SiOCH, modeled as methylated amorphous SiO2 with 2.8 Si-CH3 and 1.4 OH per nm², butanoic acid adsorbed, supercell area of 1.45 nm²
functional: transition-state theory on r2SCAN+rVV10
remark: not checked against measurements; one patch of a glass that a learned potential made; the slab may have a lower form
Ea(molecular desorption, 250 °C) in the Arrhenius rate law: 0.86 eV
log10 of the pre-exponential factor for molecular desorption in s⁻¹ at 250 °C: 17.9
log10 of the rate coefficient for molecular desorption in s⁻¹ at 150 °C: 7.7
log10 of the rate coefficient for molecular desorption in s⁻¹ at 250 °C: 9.6
log10 of the rate coefficient for molecular desorption in s⁻¹ at 350 °C: 11.0
log10 of the rate coefficient for molecular desorption in s⁻¹ at 450 °C: 11.9